LDA predicts that polar orthorhombic (Pca21) HfO2 with Y on 6.25% of the cation sites and compensating vacancies on 1.56% of the O sites ((111) film at -3% biaxial strain, one quasi-random Hf30Y2O63 cell, single domain, axis 1 the long one and 3 along the polarization as counted from fluorite) (remark: not checked against measurements) has a 33 component of the piezoelectric stress tensor e of -2.21 C/m², a 31 component of the piezoelectric stress tensor e of -0.53 C/m², a 32 component of the piezoelectric stress tensor e of -1.61 C/m², a 15 component of the piezoelectric stress tensor e of 0.04 C/m² and a 24 component of the piezoelectric stress tensor e of 0.86 C/m². ωB97M-V//ωB97X-D3(BJ) gives the gas-phase ion-pair formation e⁻ + SiF2(NMe2) → SiF(NMe2)⁺ + F⁻ + e⁻ (remark: not checked against measurements) a thermochemical threshold at 0 K of 9.93 eV. PBEsol predicts that V_Pt-V_Al divacancy in trigonal Al3Pt2 (P-3m1) (remark: the same calculation in r2SCAN missed its lab check on diffusion in compounds) has an effective E_f of the defect in stoichiometric material at 300 °C of 2.90 eV. r2SCAN+rVV10 predicts that HfI4 adsorbed on clean (0001) surface of ruthenium (1.01 nm² supercell) has a non-dissociative adsorption energy (negative if bound) of -5.67 eV.